Calculated properties

Q: What does r2SCAN give for Pt at the Σ5 (210)[001] symmetric tilt grain boundary in fcc Rh (substituting on the most open Rh site, one solute atom per 0.81 nm²) (remark: this method missed its lab check)?
A: The segregation energy relative to a substitutional site in bulk Rh (negative = favorable segregation) is -0.29 eV.

Task: estimate the DD-PBE0 on HSE06 geometries result for the point defect $\mathrm{S_{O}}$ in monoclinic ZrO$_{2}$ (charge +1, spin 1/2, on the O site with 3 Zr at a mean 2.09 Å, about C1 symmetry, nucleus: Zr with 6 O at 2.06 to 2.27 Å and 1 S at 2.45 Å, 2.45 Å from the atom with the most spin) (remark: this charge is never the stable one; the sign means little, as η is near 1).
Answer: C$_{Q}$(⁹¹Zr) 34.9 MHz

Q: What does transition-state theory on PBEsol with r²SCAN+rVV10's prefactor give for a single W adatom on Ru(0001) with Ir in a quarter of its top layer (remark: not checked against measurements; the added element's arrangement is assumed)?
A: The rate constant k$_{hop}$(25 °C) per path, easiest direction is 1.6 s⁻¹, the rate constant k$_{hop}$(100 °C) per path, easiest direction is 460 s⁻¹, the rate constant k$_{hop}$(250 °C) per path, easiest direction is 280000 s⁻¹ and the rate constant k$_{hop}$(400 °C) per path, easiest direction is 1e+07 s⁻¹.

Q: What does HISS give for Cl on O's site in amorphous In-Ga-Zn oxide (In:Ga:Zn = 1:4:1) (at an O site originally bonded to Ga at 1.85 Å, Ga at 1.90 Å, Ga at 2.13 Å, Zn at 2.20 Å) (remark: a learned potential made the glass; not checked against measurements; one site in one model)?
A: The V_O filling energy per ½Cl$_{2}$ (charge 0 vacant, +1 occupied, ε$_{F}$ at the CBM, negative if energy is released) is -0.84 eV and the V_O filling energy per ½Cl$_{2}$ (charge +2 vacant, +1 occupied, ε$_{F}$ at the CBM, negative if energy is released) is -1.73 eV.

Q: What does ωB97M-V//ωB97X-D3(BJ) give for gaseous W(OH)3Cl2?
A: The ground-state spin multiplicity (2S+1) is 2.

Task: estimate the HSE06 result for interstitial O near the interfaces of the Si(001)/SiO$_{2}$/Hf$_{0.5}$Zr$_{0.5}$O$_{2}$ stack (3.3 Å into the amorphous Hf0.5Zr0.5O2 from interface 3, the second interface of SiO2 with Hf0.5Zr0.5O2, bonded to 1 Hf + 2 Zr at charge -2, Fermi level at the VBM of Si, against O2 molecules) (remark: one site in one model; includes a wider rearrangement of the stack; the defect moves or rebonds away from this site; not converged with the cell's size; not checked against measurements).
Answer: E$_{form}$(q = -2) -2.49 eV

Task: estimate the r²SCAN+rVV10 result for the etch step (*O)2SiF2 + FNO(g) → (*O)SiF3 + *ONO (FNO breaking the Si-O back bond; once the site has reacted with 1 HF) on a-SiO$_{2}$ with F at an areal density of 4.1 × 10¹⁴ cm⁻² (1.45 nm² slab cell, reaction at the Si with starting bonds of 1.56 and 1.57 Å to F and 1.60 and 1.60 Å to O, of which the 1.60 Å one is cleaved) (remark: not checked against measurements; one patch of a glass that a learned potential made; one site of one small amorphous model; the surface is metastable, as it has a lower form).
Answer: E$_{ads}$ = E(surface + reactant) − E(surface) − E(reactant) -0.43 eV, reaction energy ΔE$_{r}$ (product relative to isolated reactants) -0.36 eV and reaction energy E$_{rxn}$ of product formation at the best site located, referenced to infinitely separated reactants -0.53 eV

Q: What does r²SCAN+rVV10 give for the ligand transfer Cl* + Zn(C2H5)2 → C2H5* + ZnCl(C2H5), which hands C2H5 to a top La atom (originally bonded to 8 Cl) on LaCl3(10-10) (1.96 nm² cell) (remark: this method missed its lab check on barriers; a lower path may exist)?
A: The activation energy from the adsorbed state is 1.31 eV, the transition-state energy vs. reactants at infinite separation is 0.40 eV, the E$_{a}$,rev (from the adsorbed products) is 0.41 eV and the overall barrier including desorption (largest rise from any state to a later one) is 1.90 eV.

Task: estimate the rev-vdW-DF2 result for the reaction Al(N(CH3)2)(acac)* → Al(acac)* + N(CH3)2* on Al-terminated Ni2Al3(10-11) (acac: acetylacetonate) (remark: this method missed its lab check).
Answer: activation energy (E$_{a}$) relative to the adsorbed reactant state 0.68 eV

Q: What does r2SCAN give for cleavage on the (-201) plane of Ga2O3 (C2/m) (β-gallia-type structure, axes b < c < a, β = 104°, cut between atomic planes 1.07 Å apart, with Ga outermost on both sides)?
A: The number of broken bonds per unit area is 8.9 per nm² and the longitudinal elastic constant normal to the plane is 294 GPa.

Task: estimate the r2SCAN result for an In atom (bonded to 5 O; 3.59 Å from the defect) at an O vacancy with one H 2.9 Å away (charge -1; as H on metal; the missing O was bonded to 3 In and 1 Zn; the metals nearest to the vacant site are In at 1.9 Å, In at 2.1 Å, Zn at 2.2 Å, In at 2.2 Å and In at 3.6 Å) in amorphous In-Ga-Zn oxide (In:Ga:Zn = 4:1:1) (remark: such values missed their lab check, which had only other elements; a learned potential made the glass; it may ionize in a larger cell; metals trap two of the electrons, and in HSE06 such forms are almost never as stable as charge +1).
Answer: ¹¹⁵In NQCC (C_Q) 90 MHz and electric field gradient asymmetry parameter 0.52

Q: What does r²SCAN+rVV10 give for an unsupported (101) nanosheet comprising 6 cationic layers of t-HfO$_{2}$ (P42/nmc) (hkl with respect to a = 3.6 Å, b = 3.6 Å, c = 5.2 Å, both faces with 2 adsorbed H$_{2}$O, 2 Y on Hf sites and 1 O vacancy per 45 Å² supercell, dopants at the film centre) (remark: not checked against measurements; the doped film is only metastable; sensitive to the arrangement of H; its sign can depend on which middle layer the dopants took)?
A: The ΔE$_{vac}$(doped) − ΔE$_{vac}$(undoped), both taken as the originally higher-E$_{vac}$ face minus the originally lower one is 0.89 eV.

Task: estimate the r²SCAN on r²SCAN+rVV10 geometries result for a C atom (in a molecule with no bond to the surface; bonded to 2 H, N and C; one of 2 alike) of intact adsorbed SiMe3(NEt2) on hydroxylated α-Al2O3(0001), with 15.3 bridging OH per nm² (coverage 0.73 per nm²).
Answer: ground-state Bader charge of C 0.36 e, Bader charge on core-ionised C, counting the hole's positive charge -0.73 e, core-hole-induced increase in the adsorbate's Bader electron count (overestimates CT) 0.06 and max–min spread in initial-state C 1s chemical shifts among like atoms 0.32 eV

Task: estimate the transition-state theory on r²SCAN+rVV10 result for Al/Mo(110) (single adatom, 1.5% biaxial tensile strain) (remark: not checked against measurements).
Answer: rate constant k$_{hop}$(25 °C) per path, easiest direction 15000 s⁻¹, rate constant k$_{hop}$(100 °C) per path, easiest direction 760000 s⁻¹, rate constant k$_{hop}$(250 °C) per path, easiest direction 6.5e+07 s⁻¹ and rate constant k$_{hop}$(400 °C) per path, easiest direction 7.7e+08 s⁻¹

Q: What does dielectric-dependent range-separated hybrid r²SCAN give for As_Mo in free-standing monolayer 2H-MoS$_{2}$ (remark: such values missed their lab check)?
A: The (+/0) level relative to the valence band maximum is 0.55 eV, the donor ionization energy (+/0) is 2.20 eV, the ε(+1/0) vs. vacuum is -6.11 eV, the acceptor ionization energy (0/-) is 1.42 eV, the (0/-) level's depth below the conduction band minimum is 1.33 eV and the ε(0/-1) vs. vacuum is -5.24 eV.

Task: estimate the r2SCAN result for the ($\mathrm{F_{O}}$–$\mathrm{H_{i}}$) defect complex in ordered Hf$_{0.5}$Zr$_{0.5}$O$_{2}$ (Pc) (O site, CN = 1 Hf + 2 Zr, ⟨d⟩ = 2.11 Å, M = 1 μB (q = -1) and 0 μB (q = -2)) (remark: one charge is never the lowest (negative U); the host also self-traps holes; such energies were too low in their lab check).
Answer: E$_{em}$ for hole capture at q = -2 (vertical, if radiative) 2.96 eV

Q: What does r²SCAN with half a core hole give for an O atom (neighbours Zn at 2.02 Å (which has 5 O), Zn at 2.06 Å (4 O), In at 2.38 Å (6 O), In at 2.41 Å (6 O), In at 2.42 Å (6 O)) in a-InZnO (In:Zn = 1:2) (quenched structure 4, no defects, broadening of 1 eV, energy axis shifted so the ZnO peak matches experiment) (remark: such values missed their lab check; a learned potential made the glass)?
A: The O K-edge onset energy (σ = 0.25 Mb) is 531.49 eV, the spectral centroid E$_{c}$ of the oxygen K-edge absorption in the range 528 to 548 eV is 538.01 eV, the photon energy of the 1st of 3 absorption maxima at the oxygen K edge is 533.8 eV, the photon energy of O K-edge absorption peak 2 of 3 is 537.6 eV and the energy of the 3rd of 3 peaks in the O K-edge XAS spectrum is 543.4 eV.

Task: estimate the optB88-vdW//rev-vdW-DF2 result for RuCl3 adsorbed on Ru/Si-terminated CsCl-type RuSi(110) precovered with 14.4 Si per nm² (0.97 nm² cell) (remark: the same calculation in rev-vdW-DF2 missed its lab check on clean surfaces; the surface itself rearranges; the layer rearranges into a higher form than its reference, and a lower one may exist; an adsorbed state may be short-lived).
Answer: adsorbate binding energy (negative = attractive) -5.49 eV and change in adsorption energy relative to the clean surface (positive = weaker binding) -1.21 eV

Task: estimate the r2SCAN result for an O atom (bonded to 2 Ga and 1 Zn; 2.65 Å from the defect) at an O vacancy (charge +2; the missing O was bonded to 1 In and 2 Ga; nearest metals Ga at 1.9 Å, In at 2.0 Å, Ga at 2.2 Å, In at 2.9 Å and Ga at 3.6 Å) in non-crystalline In–Ga–Zn oxide with [In]:[Ga]:[Zn] = 2:3:1 (remark: not checked against measurements; a learned potential made the glass; includes a lasting rearrangement of the glass; without the cell's charged background, about 0.2 eV higher per unit of positive charge; with the core hole its sign may differ).
Answer: O 1s binding energy shift in the initial-state approximation, relative to the O mean in the pristine film 0.02 eV and ΔE$_{B}$(O 1s, initial state) with respect to the same site in the defect-free cell 0.12 eV

Task: estimate the r2SCAN result for an O atom (neighbours Ga at 1.81 Å (which has 4 O), In at 2.17 Å (5 O), In at 2.21 Å (6 O); 3.6 Å from the defect) at an O vacancy with one H 4.1 Å away (charge 0; as H on metal; the missing O was bonded to 2 In, 1 Ga and 1 Zn; the metals nearest to the vacant site are In at 1.9 Å, In at 2.1 Å, Zn at 2.2 Å, Ga at 3.3 Å and Ga at 3.4 Å) in amorphous InGaZnO4 (remark: a learned potential made the glass; it may ionize in a larger cell; this form is never the stable one in HSE06).
Answer: atomic s spin population ρ$_{s}$ in the PAW sphere 0.007 electrons and p contribution to the atom's net spin in its projector augmented-wave (PAW) sphere 0.055 electrons

Task: estimate the r²SCAN ΔSCF result for the ($\mathrm{Bi_{Si}}$–$\mathrm{Bi_{Si}}$) defect complex in c-Si (charge 0, atom: Si with 3 Si at 2.32 to 2.36 Å and 1 Bi at 2.60 Å, 2.6 Å from the defect) (remark: such values missed their lab check; one k-point can split like atoms by about 0.3 eV; the frozen core may make Si's shifts 10 to 20% too large).
Answer: Si 2p core-level shift (CLS) referenced to the ideal bulk crystal -0.10 eV, initial-state component of the silicon 2p XPS chemical shift, referenced to the defect-free host 0.16 eV and final-state contribution to the Si 2p core-level shift relative to the perfect crystal -0.26 eV

Task: estimate the r²SCAN+rVV10 result for a single In adatom on bare Ti-terminated TiN(111) (remark: this method missed its lab check on metal adatoms; the slab's magnetism may be an artefact).
Answer: adsorption energy relative to the free atom (negative = bound) -3.271 eV

Q: What does PBE0-D3(BJ)//ωB97X-D3(BJ) give for the gas-phase protolysis GeCl2F2 + HF → GeClF3 + HCl (remark: the same calculation in ωB97M-V missed its lab check on activation energies)?
A: The enthalpy of the singlet transition state relative to the separated reactants at 298 K is 87.7 kJ mol⁻¹.

Q: What does HSE06 give for the ($\mathrm{Ge_{Al}}$–$\mathrm{S_{N}}$) defect complex in wurtzite AlN (charge +1, spin 1/2, about Cs symmetry, nucleus: S with 3 Al at 2.23 to 2.27 Å and 1 Ge at 2.34 Å, part of the defect, 2.34 Å from the atom with the most spin) (remark: this charge is never the stable one)?
A: The ³³S nuclear quadrupole coupling constant is -6.04 MHz, the asymmetry parameter η is 0.03, the net spin within the atom's Voronoi cell is -0.004 electrons and the l = 1 component of the spin population in the atom's PAW sphere is -0.003 electrons.